Calculated properties

We ran LDA on a 5-layer stack of MoS2 in AbA BcB CaC AcA BaB stacking (sites lettered from the bottom, anions in capitals) (remark: not checked against measurements) and found that its interlayer distance between the facing atomic planes of layers 1 and 2 from the bottom is 2.892 Å, its interlayer distance between the facing atomic planes of layers 2 and 3 from the bottom is 2.896 Å, its interlayer distance between the facing atomic planes of layers 3 and 4 from the bottom is 2.926 Å and its interlayer distance between the facing atomic planes of layers 4 and 5 from the bottom is 2.892 Å. We ran r2SCAN+rVV10 on a 5-layer stack of WS2 in AbA BcB CbC BaB AbA stacking (sites lettered from the bottom, anions in capitals) and found that its interlayer distance between the facing atomic planes of layers 1 and 2 from the bottom is 3.127 Å, its interlayer distance between the facing atomic planes of layers 2 and 3 from the bottom is 3.126 Å, its interlayer distance between the facing atomic planes of layers 3 and 4 from the bottom is 3.118 Å and its interlayer distance between the facing atomic planes of layers 4 and 5 from the bottom is 3.134 Å. We ran rev-vdW-DF2 on a 5-layer stack of WSe2 in AbA BcB CbC BaB AbA stacking (sites lettered from the bottom, anions in capitals) (remark: not checked against measurements) and found that its interlayer distance between the facing atomic planes of layers 1 and 2 from the bottom is 3.185 Å, its interlayer distance between the facing atomic planes of layers 2 and 3 from the bottom is 3.178 Å, its interlayer distance between the facing atomic planes of layers 3 and 4 from the bottom is 3.186 Å and its interlayer distance between the facing atomic planes of layers 4 and 5 from the bottom is 3.176 Å. When a 3-layer stack of InSe in AbbA CaaC AccA stacking (sites lettered from the bottom, anions in capitals) is calculated with optB86b-vdW (remark: not checked against measurements), the interlayer distance between the facing atomic planes of layers 1 and 2 from the bottom is 3.014 Å and the interlayer distance between the facing atomic planes of layers 2 and 3 from the bottom is 3.078 Å. When a stack of MoS2, MoS2 and WS2 (bottom to top) in AbA BcB CaC stacking (sites lettered from the bottom, anions in capitals, strained to a common lattice) is calculated with LDA (remark: not checked against measurements), the interlayer distance between the facing atomic planes of layers 1 and 2 from the bottom is 2.890 Å and the interlayer distance between the facing atomic planes of layers 2 and 3 from the bottom is 2.923 Å. We ran optB86b-vdW on a stack of α-In2Se3-type In2S3 (fourfold side down), α-In2Se3-type In2S3 (fourfold side up) and α-In2Se3-type In2S3 (fourfold side down) (bottom to top) in AbBcA BcAaB AbBcA stacking (sites lettered from the bottom, anions in capitals) (remark: not checked against measurements) and found that its interlayer distance between the facing atomic planes of layers 1 and 2 from the bottom is 2.846 Å and its interlayer distance between the facing atomic planes of layers 2 and 3 from the bottom is 3.004 Å. We ran r2SCAN+rVV10 on a 3-layer stack of GaSe in AbbA BaaB AbbA stacking (sites lettered from the bottom, anions in capitals) and found that its interlayer distance between the facing atomic planes of layers 1 and 2 from the bottom is 3.318 Å and its interlayer distance between the facing atomic planes of layers 2 and 3 from the bottom is 3.318 Å. When a 4-layer stack of BN in Ab Ca Ab Ba stacking (sites lettered from the bottom, anions in capitals) is calculated with optB86b-vdW (remark: not checked against measurements), the interlayer distance between the facing atomic planes of layers 1 and 2 from the bottom is 3.256 Å, the interlayer distance between the facing atomic planes of layers 2 and 3 from the bottom is 3.248 Å and the interlayer distance between the facing atomic planes of layers 3 and 4 from the bottom is 3.275 Å. When AbbA-BccB-CaaC-stacked 3-layer GaS (sites lettered from the bottom, anions in capitals) is calculated with LDA (remark: not checked against measurements), the interlayer distance between the facing atomic planes of layers 1 and 2 from the bottom is 3.017 Å and the interlayer distance between the facing atomic planes of layers 2 and 3 from the bottom is 3.017 Å. When a WSe2–MoSe2–WSe2 trilayer slab with atomic planes in the sequence AbA BcB CaC from bottom to top (sites lettered from the bottom, anions in capitals, strained to a common lattice) is calculated with LDA (remark: not checked against measurements), the interlayer distance between the facing atomic planes of layers 1 and 2 from the bottom is 3.056 Å and the interlayer distance between the facing atomic planes of layers 2 and 3 from the bottom is 3.066 Å. When a stack of α-In2Se3-type Ga2Se3 (fourfold side up), α-In2Se3-type Ga2Se3 (fourfold side down) and α-In2Se3-type Ga2Se3 (fourfold side up) (bottom to top) in AcBbA BcCaB CbAaC stacking (sites lettered from the bottom, anions in capitals) is calculated with rev-vdW-DF2 (remark: not checked against measurements), the interlayer distance between the facing atomic planes of layers 1 and 2 from the bottom is 3.214 Å and the interlayer distance between the facing atomic planes of layers 2 and 3 from the bottom is 3.090 Å. We ran optB86b-vdW on a 3-layer stack of H-MoTe2 in AbA CaC AcA stacking (sites lettered from the bottom, anions in capitals) (remark: not checked against measurements) and found that its interlayer distance between the facing atomic planes of layers 1 and 2 from the bottom is 3.450 Å and its interlayer distance between the facing atomic planes of layers 2 and 3 from the bottom is 3.406 Å.